First-principles data

formula  system  theory  remark  result
bilayer model 2 of a-SiO2 on top of a-InGaZnO4  Si atom (bonded to 4 O at 1.57 to 1.77 Å; 2.1 Å from the defect's centre; 5.9 Å into the amorphous SiO2 from the interface) at an O vacancy (charge +2; 4.4 Å into the amorphous SiO2 from the interface) in a stack  r2SCAN ΔSCF on HSE06 geometries  atoms' shifts narrowly missed their lab check; one small model of the interface; not converged with the cell's size; a final state kept from drawing electrons into an empty level; the frozen core made Si's shifts 12% too large in test molecules  Si 2p BE shift vs. the same atom without the defect 2.46 eV
Si3N4/Si(001)  Si atom (bonded to 4 Si at 2.29 to 2.45 Å; 3.3 Å from the defect's centre; 2.6 Å into the Si from the interface) at an N dangling bond (backed by two Si) (charge -1; 0.3 Å into the amorphous Si3N4 from the interface) in a stack  HSE06 ΔSCF  atoms' shifts narrowly missed their lab check; one small model of the interface; the frozen core made Si's shifts 12% too large in test molecules  Si 2p binding energy shift with respect to the average in the interior of defect-free silicon -0.59 eV